Computed values

crystal, symmetry, case, method, remark, result
MoCl5* + Si* -> MoCl4* + SiCl* on Mo (321), -, -, rev-vdW-DF2, this method puts whole depositions too far uphill, "energy change of the surface reaction, each species adsorbed on its own 0.24 eV"
free-standing (001) slab of polar orthorhombic (Pca21) Hf0.5Zr0.5O2 with 6 cation layers, -, "polar axis c, Hf and Zr in alternate planes, with 1 × (O added as a peroxide) on each face per 26 Å² cell, faces named by its polarization as cut", LDA on r2SCAN+rVV10 geometries, "not checked against measurements; the film left that phase as it relaxed, and what it became depends on the search; rough, as the bare film leaves this phase", "ΔE per O added as peroxide (from bare film + O2, ΔE < 0 favourable) -0.588 eV"
the gas-phase abstraction Rh(acac)(cod) + OH → Rh(cyclo[CH2CH2CHCHCH2CHCHCH])(acac) + H2O, -, "acac: acetylacetonate, cod: 1,5-cyclooctadiene", PW6B95-D3(BJ)//ωB97X-D3(BJ), the same calculation in ωB97M-V missed its lab check on transition metals' reaction enthalpies, enthalpy change of the reaction at 298 K -126.1 kJ mol⁻¹
intermediate of the gas-phase ligand exchange Al(CH3CH(CH3)O)(CH3)2 + AlH3 → AlH(CH3CH(CH3)O)(CH3) + AlH2(CH3), -, "singlet, with both the reactant and the product bonds", PBE0-D3(BJ)//ωB97X-D3(BJ), not checked against measurements, relative enthalpy ΔH at 298 K (isolated reactants taken as zero) -115.3 kJ mol⁻¹
tetragonal dititanium nitride, P42/mnm, platinum interstitial defect (Pt_{i}), r2SCAN, -, local magnetic moment on Pt 0.0 μ_B; Ω_rel 16.7 Å³; minimum Pt-Ti distance 2.33 Å; minimum Pt-N distance 2.69 Å
adsorbed SiCl on Si-terminated Mo5Si3(110), -, -, rev-vdW-DF2, -, q_ads (Bader) -0.09 e; ΔΦ upon adsorption (1 adsorbate per 1.01 nm²) 0.02 eV; highest harmonic wavenumber of the adsorbate 580 cm⁻¹
"otherwise clean Si(001)-2×1, with one Ga atom as the first atom's partner in its dimer", -, "reaction H* + H* → H2(g) (recombinative desorption) at neighbouring atoms of two dimers in one row (Si-H and Si-H), 2.36 nm² cell", HSE06-D3(BJ)//r2SCAN+rVV10, r2SCAN+rVV10 missed its lab check on barriers; a bare dimer is flat rather than buckled in some state, reaction barrier 2.22 eV; activation energy of the reverse reaction starting from the adsorbed products 0.09 eV
"AlN(10-10) fully covered with Al-OH and N-H groups (one OH per top Al, one H per top N)", -, "surface O atom (bonded to H and Al, and to Hf of the adsorbate; donating an H bond to O; level with the adsorbate-free surface's top heavy atom; one of 2 alike) beside intact adsorbed HfCl4, coverage = 1.08/nm2", r2SCAN on r2SCAN+rVV10 geometries, "the surface is metastable, as it has a lower form", ground-state q_Bader(O) -1.49 e; q_Bader(O) with the core hole (hole charge included) -0.90 e
"interstitial S at an asymmetric Σ75 (3 -4 0)/(2 -11 10) GB in fcc Cu, 52.2°", -, "site no. 57 of 62 in order of increasing energy from a machine-learning potential, 1.04 solutes per nm²", LAK + Landauer transport, the same calculation in r2SCAN missed its lab check on pure metals' clean boundaries; it moved off that site as it relaxed; may depend on the cell's size; may not be converged, added area-specific resistance vs. the undoped boundary 0.102 fΩ m²; Sharvin-corrected specific resistance 0.304 fΩ m²; mean electron reflection probability 26.2 %; conductance per area from the Landauer formula 0.8612 ×10¹⁵ S/m²
Σ29 (520)[001] symmetric tilt grain boundary in CsCl-type IrAl, -, -, r2SCAN, not checked against measurements, γGB 1.497 J m⁻²; excess volume per unit interface area 0.54 Å
antipolar orthorhombic (Pbca) Hf0.5Zr0.5O2 with Y on 6.25% of the cation sites and compensating vacancies on 1.56% of the O sites, -, "clamped to the polar phase's (111) plane at -1% biaxial strain, in its own lowest orientation, one quasi-random Hf15Zr15Y2O63 cell", r2SCAN+rVV10, -, effective coordination number around Y 6.4; mean interatomic distance from Y to its bonded neighbors 2.246 Å; effective coordination number around Hf 6.8; mean interatomic distance from Hf to its bonded neighbors 2.127 Å; effective coordination number around Zr 6.7; mean interatomic distance from Zr to its bonded neighbors 2.139 Å
the reaction RuCl2(CO)3* + AlCl2* → RuCl(CO)3* + AlCl3* on Al-terminated RuAl(100), -, -, rev-vdW-DF2, "this method missed its lab check; no saddle, as the path falls straight to the products", E_max(proposed path) − ΣE(separately adsorbed reactants) 0.06 eV
"otherwise clean Si(001)-2×1, with one C atom just under the site", -, "reaction Cl* + H* → HCl(g) (recombinative desorption) at neighbouring atoms of two dimers in one row (Si-Cl and Si-H), 2.36 nm² cell", transition-state theory on HSE06-D3(BJ)//r2SCAN+rVV10, "r2SCAN+rVV10 missed its lab check on barriers; a bare dimer is flat rather than buckled in some state; a state with two lone dangling bonds may have a lower, spin-polarized form; the products lie above the transition state", log10(k/s⁻¹) at 400 °C -6.8; log10(k/s⁻¹) at 600 °C -2.2; log10(k/s⁻¹) at 800 °C 0.8; log10(k/s⁻¹) at 1000 °C 2.8
Ca-doped antipolar orthorhombic Pbca Hf0.5Zr0.5O2 with 6.25% Ca on the cation sites and 3.12% charge-compensating O vacancies on the O sites, -, "zero external stress, random alloy modelled by one Hf15Zr15Ca2O62 SQS", HSE06 on r2SCAN+rVV10 geometries, not checked against measurements, ΔE vs. Pca2_1 -11.9 meV per formula unit
gas-phase dissociation ZnEt(NCO) → Zn(NCO) + C2H5, -, -, PBE0-D3(BJ)//ωB97X-D3(BJ), not checked against measurements, 0 K bond dissociation energy 2.95 eV
S + Ru system (two neutral atoms in free space), -, "state: lowest found, energy reference: free atoms", scalar-relativistic CCSD(T), not checked against measurements, interatomic potential at 0.3 Å 5043.7 eV; interatomic potential at 0.35 Å 3516.2 eV; interatomic potential at 0.4 Å 2471.7 eV; interatomic potential at 0.45 Å 1761.5 eV; interatomic potential at 0.5 Å 1291.1 eV; interatomic potential at 0.6 Å 741.0 eV
amorphous indium gallium zinc oxide with an atomic ratio of In:Ga:Zn = 1:1:2, -, "O atom (bonded to 2 In and 1 Zn at 1.91 to 2.26 Å), defect-free, melt-quenched sample 1", HSE06 on r2SCAN geometries, such values missed their lab check; a learned potential made the glass, C_Q(¹⁷O) 3.98 MHz
"tetragonal (P42/nmc) Hf0.5Zr0.5O2 with Y on 6.25% of the cation sites, Ge on 3.12% of the cation sites and compensating vacancies on 1.56% of the O sites", -, "stress-free, one quasi-random Zr15Hf14Y2GeO63 cell", r2SCAN, not checked against measurements, shortest pseudocubic lattice parameter 5.094 Å; intermediate edge length of the pseudocubic cell 5.095 Å; longest edge of the pseudocubic cell 5.186 Å
anosovite-type tritantalum pentanitride, -, "ruthenium substituting for tantalum (RuTa), Wyckoff position 8f, coordinated by 6 N at 2.09 Å on average", HSE06, -, "zero-phonon line for hole capture in charge state -1 1.23 eV; lattice relaxation energy for hole capture by the -1 charge state 0.48 eV; average phonon energy for hole capture in charge state -1 71 meV; lower bound on the Huang–Rhys factor S for hole capture in charge state -1 6.8; classical nonradiative hole-trapping barrier (defect charge -1 before capture) 0.29 eV; Eem (radiative h⁺ capture, initial charge -1) 0.74 eV"
a-In2O3, -, "O atom (bonded to 3 In; 3.30 Å from the defect) at an O vacancy (charge +2; the missing O was bonded to 4 In; nearest metals In at 2.2 Å, In at 2.5 Å, In at 2.9 Å, In at 3.0 Å and In at 3.6 Å)", HSE06 on r2SCAN geometries, such values missed their lab check; a learned potential made the glass, C_Q(¹⁷O) 6.26 MHz
an isolated pair of neutral O and Zn atoms, -, "lowest electronic state found, head-on collision, by centre-of-mass energy", scalar-relativistic MP2, not checked against measurements, minimum interatomic separation R_min in a collision at 1000 eV 0.3898 Å; minimum interatomic separation R_min in a collision at 3000 eV 0.2464 Å
amorphous Al2O3 with 7.2 OH groups/nm², -, "surface O atom (bonded to 3 Al; accepting an H bond from O; 2.9 Å below the adsorbate-free surface's top heavy atom) beside reacted PCl3 (split into Cl2P (on O) and HCl (with H from the slab, with no bond to the surface)), coverage = 0.90/nm2", PBEsol ΔSCF on r2SCAN+rVV10 geometries, "its lab check passed, but had no case like this; one small patch, and a learned potential made the glass; the surface is metastable, as it has a lower form; other products may be lower", oxygen 1s ionisation energy referred to the adsorbate-free surface's vacuum level after calibration against a single measured line 536.01 eV; binding energy offset of the oxygen 1s photoemission peak from the substrate's own peak -0.04 eV
gas-phase reaction WBr4 + SiH4 → WHBr3 + SiH3Br, -, -, PBE0-D3(BJ), not checked against measurements, reaction enthalpy ΔHr at T = 298 K 36.7 kJ mol⁻¹; entropy change of the reaction at 298 K and 1 bar 35 J/(mol K)
ligand-exchange pathway from AlH(CH3)2 + AlI3 to AlH(CH3)I + Al(CH3)I2 in the gas phase, -, -, r2SCAN-D4//ωB97X-D3(BJ), not checked against measurements, enthalpy change of the reaction at 298 K -26.2 kJ mol⁻¹